Formula & Space group & Case & Functional & Remark & Result & experiment \\
\hline
α-Si$_{3}$N$_{4}$ & - & neutral missing N atom (V$_\text{N}$) (site 3 of 4), N-rich limit, 28-atom supercell & LDA & doubtful & formation energy E$_{f}$ 5.9 eV & - \\
Be2Mg3O5 & Imm2 & - & HSE06@PBE & - & computed band-gap energy 5.8 eV & - \\
rock-salt KCl (110) surface & - & 13.5 Å thick layer & PBE & - & E$_{vac}$ − E$_{VBM}$ 5.8 eV & KCl (Fm-3m): ionisation energy 8.72 eV (photoelectric threshold) \\
Gd2O3 & - & (0001) film, about 12 Å thick & r2SCAN+D3(BJ)-ATM & - & net magnetization 2.8 μB/atom & - \\
orthorhombic PtAgCuZn & Pmm2 & neutral Ag antisite on the Zn site (Ag$_\text{Zn}$), 32-atom host supercell, chemical potentials taken from the elemental phases & r²SCAN & - & formation energy E$_{f}$ 0.5 eV & - \\
CdSe & Fm-3m & neutral Se vacancy, 32-atom cell & PBE & doubtful & density of electronic states g(E) within roughly 0.4 eV on either side of the Fermi level 0.119 states/eV per atom & - \\
CuAu-ordered GaP$_{0.5}$As$_{0.5}$ & P$\bar{4}$m2 & neutral missing Ga atom (V$_\text{Ga}$), 32-atom host supercell, chemical potentials taken from the elemental phases & PW91 & doubtful: it includes the strain energy of another functional's geometry & formation energy E$_{f}$ 3.2 eV & - \\
trigonal ordered Si$_{1.5}$Ge$_{0.5}$C (11$\bar{2}$0) surface & P3m1 & 9.8 Å thick layer & PBEsol & - & vacuum work function 4.5 eV & - \\
monoclinic Ge$_{2}$Si$_{5}$ & Cm & - & PBEsol & - & unit-cell parameter a 12.90 Å; lattice constant b 3.897 Å; c lattice constant 11.68 Å; β (conventional cell) 95.75 ° & - \\
rhombohedral ordered Sc$_{0.5}$Al$_{0.5}$N & R$\bar{3}$m & Zn atom occupying an Al lattice site (Zn$_\text{Al}$), 1 in every 8 substituted & r²SCAN & - & energy of substitution 4.2 eV & - \\
rhombohedral Li$_{3}$AlH$_{6}$ & R$\bar{3}$ & Hg atom occupying an Al lattice site (Hg$_\text{Al}$) (site 2 of 2), 1 in every 4 substituted & PBE & doubtful: the moment doesn't fit the electron count, so bands are partly filled on this k-mesh & total spin magnetic moment of the cell 0.852 μB; largest on-site spin moment 0.119 μB & - \\
rhombohedral ordered Na$_{0.5}$K$_{0.5}$Cl (11$\bar{2}$0) surface & R$\bar{3}$m & 4.3 Å thick layer & HSE06@PBE & - & computed E$_{g}$^dir 5.817 eV & - \\
triclinic LaMnFeIr$_{2}$As$_{12}$ & P$\bar{1}$ & - & PBE & - & mass density 8.270 g cm⁻³; average nearest-neighbor distance 2.435 Å; unit-cell parameter a 7.360 Å; lattice constant b 7.361 Å; c lattice constant 7.366 Å; mean Mn–neighbor distance (6 nearest neighbors) 2.367 Å & - \\
ScInGaN3 & P3m1 & (11-20) surface, 9.5 Å film & r²SCAN & - & electron affinity χ 4.4 eV & - \\
B1 YBi (110) surface & - & 11.0 Å thick layer & r²SCAN & - & vacuum work function 3.9 eV & - \\
cubic CeB$_{6}$ & Pm$\bar{3}$m & - & LDA & doubtful & density of electronic states g(E) within roughly 0.2 eV on either side of the Fermi level 0.750 states/eV per atom; spin polarization near E$_{F}$ 53.11 % & - \\
trigonal MgZn$_{2}$O$_{3}$ & P3m1 & Cu atom occupying a Zn lattice site (Cu$_\text{Zn}$) (site 1 of 2), 1 in every 8 substituted & SevenNet-0 (machine-learned potential) & - & energy of substitution 2.4 eV & - \\
monoclinic HfZrTi$_{2}$O$_{8}$ & Pm & neutral missing Ti atom (V$_\text{Ti}$) (site 1 of 2), supercell of 24 atoms & HSE06 & doubtful & computed largest gap near E$_{F}$ 1.985 eV & - \\
cubic Co$_{4}$Ti$_{3}$Al & Im$\bar{3}$m & Sn atom occupying an Al lattice site (Sn$_\text{Al}$), 1 in every 4 substituted & PBEsol & - & density of electronic states g(E) within roughly 0.4 eV on either side of the Fermi level 0.916 states/eV per atom; spin polarization near E$_{F}$ 19.04 %; total spin magnetic moment of the cell 8.672 μB; largest on-site spin moment 0.623 μB & - \\
tetragonal Cd$_{3}$F$_{2}$Br$_{4}$ & I4/mmm & - & PBE & without LO-TO splitting & highest Γ-point phonon frequency 449 1/cm & - \\
hexagonal HgS & P6$_{3}$mc & Ga atom occupying a Hg lattice site (Ga$_\text{Hg}$) (site 2 of 3), 1 in every 18 substituted & PBE & - & energy of substitution -0.9 eV & - \\
MnP-type PdSi & Pnma & (010) surface, 6.9 Å film & PBEsol & - & vacuum work function 4.7 eV & - \\
AlGa5NP2As3 & Cm & - & r²SCAN & - & enthalpy of mixing ΔH$_{mix}$ from the Cm end members Ga$_{6}$NP$_{2}$As$_{3}$ and Al$_{6}$NP$_{2}$As$_{3}$ -26.32 meV per atom & - \\
γ-Ni & - & neutral interstitial Ni (Ni$_\text{i}$), 27-atom host supercell, chemical potentials taken from the elemental phases & MEAM (force field) & - & formation energy E$_{f}$ 7.1 eV & - \\